Calculated properties

Formula	Symmetry	Functional	Result
Hf3SiN	Cmcm	r²SCAN, from the optical spectrum	plasma energy of the free electrons 3.57 eV
Zr2TaC2	P-3m1	r2SCAN	formation energy -0.76 eV per atom